DFT results

r²SCAN+rVV10 gives Nd-substituted wurtzite GaN (4.17% cation-site substitution) (no applied stress, one quasirandom Ga46Nd2N48 supercell, lowest-energy route found for polarity inversion of 48 f.u., path unconstrained) (remark: 4f levels left out) an average volume per cation in the transition-state structure of 23.79 Å3, a c/a at the transition state of 1.646 and a calculated band-gap energy (at the transition state) of 2.12 eV. r²SCAN+rVV10 predicts that wurtzite-type GaN containing Hf at 12.5% of cation sites and charge-balancing cation vacancies at 4.17% of cation sites (no applied stress, one quasirandom Ga40Hf6N48 supercell, lowest-energy route found for polarity inversion of 48 f.u., path unconstrained) has an average volume per cation in the transition-state structure of 23.81 Å3, a c/a at the transition state of 1.617 and a calculated band-gap energy (at the transition state) of 1.93 eV. r²SCAN+rVV10 gives GaN:Yb (25 cat%), layered hexagonal structure with the layers fixed flat (fully relaxed, single Ga36Yb12N48 SQS) a unit-cell volume per cation site of 24.40 Å3 and a c-to-a ratio of 1.357. r²SCAN+rVV10 predicts that cubic (zinc blende) Al0.75Sc0.25N with 2.08% cation substitution by Zn and 2.08% anion substitution by O (fully relaxed, single Al35Sc12ZnN47O SQS) has a unit-cell volume per cation site of 22.67 Å3. r²SCAN+rVV10 predicts that AlN (wurtzite), Ca content 16.7% and Si content 16.7% of cation sites (fully relaxed, single Al32Ca8Si8N48 SQS) has a unit-cell volume per cation site of 22.24 Å3, a c-to-a ratio of 1.596 and a ū (cell-averaged internal parameter) of 0.3833. r²SCAN+rVV10 gives tetragonal (P42/nmc) HfO2 with P on 12.5% of the cation sites and compensating vacancies on 3.12% of the cation sites (stress-free, one quasi-random Hf27P4O64 cell) (remark: the tetragonal cell is distorted, and is tetragonal only on average) a unit-cell volume per cation site of 33.14 Å3. r²SCAN+rVV10 gives aluminum-doped ZrO2 in the polar Pca2_1 phase, Al on 6.25% of cation sites with compensating V_O on 1.56% of O sites (uniform switching with polar-spacer interchange, (111) film, ε_biax = +1%, one quasirandom Zr30Al2O63 cell) an average volume per cation in the transition-state structure of 34.02 Å3 and a calculated band-gap energy (at the transition state) of 4.08 eV. r²SCAN+rVV10 predicts that AlN (wurtzite), Zn content 16.7% and Zr content 16.7% of cation sites ((0001) growth plane, +1% biaxial strain, disorder represented by a single quasi-random Al32Zn8Zr8N48 supercell) has a unit-cell volume per cation site of 22.96 Å3, a c-to-a ratio of 1.541, a ū (cell-averaged internal parameter) of 0.3919 and a mean in-plane stress (tensile positive) of 3.3 GPa. r²SCAN+rVV10 predicts that h-BN-like layered hexagonal GaN (layers held flat) (epitaxial constraint: wurtzite-phase (0001), biaxial strain +2%) has a unit-cell volume per cation site of 22.09 Å3, a c-to-a ratio of 1.500 and a mean in-plane stress (tensile positive) of -8.4 GPa. r²SCAN+rVV10 gives polar orthorhombic (Pca21) Hf0.25Zr0.75O2 with Ce on 6.25% of the cation sites (stress-free, one quasi-random Zr23Hf7Ce2O64 cell, uniform polarization reversal through the tetragonal structure) an average volume per cation in the transition-state structure of 34.20 Å3 and a calculated band-gap energy (at the transition state) of 2.59 eV. r²SCAN+rVV10 gives zinc blende ZnO with Na on 16.7% of the cation sites and Al on 16.7% of the cation sites (stress-free, one quasi-random Zn32Na8Al8O48 cell) a unit-cell volume per cation site of 23.68 Å3. r²SCAN+rVV10 predicts that O-deficient, Y-doped monoclinic ZrO2 (P21/c), 12.5% of cation sites holding Y and 3.12% of O sites empty for charge neutrality (in-plane lattice fixed to the polar phase's (111) plane at +2% biaxial strain, most stable orientation of this phase, one Zr28Y4O62 special quasirandom structure) has a unit-cell volume per cation site of 34.77 Å3 and a mean in-plane stress (tensile positive) of -1.4 GPa. r²SCAN+rVV10 gives layered hexagonal (held flat) GaN with Zn on 8.33% of the cation sites and Ta on 4.17% of the cation sites (stress-free, one quasi-random Ga42Zn4Ta2N48 cell) a unit-cell volume per cation site of 22.50 Å3 and a c-to-a ratio of 1.425. r²SCAN+rVV10 predicts that polar orthorhombic (Pca21) HfO2 ((011) film at +2% in-plane biaxial strain, single-domain switching, polar and nonpolar (spacer) layers trading places) has an average volume per cation in the transition-state structure of 34.26 Å3 and a calculated band-gap energy (at the transition state) of 5.44 eV. r²SCAN+rVV10 gives AlN in the flat-layer P6_3/mmc-type hexagonal structure (planarity imposed), with Zn on 12.5% and Ti on 12.5% of cation sites (fully relaxed, single Al36Zn6Ti6N48 SQS) a unit-cell volume per cation site of 20.24 Å3 and a c-to-a ratio of 1.267. r²SCAN+rVV10 predicts that Gd-doped zinc-blende Al0.67Sc0.33N (4.17% of cations replaced) (fully relaxed, single Al30Sc16Gd2N48 SQS) has a unit-cell volume per cation site of 23.86 Å3.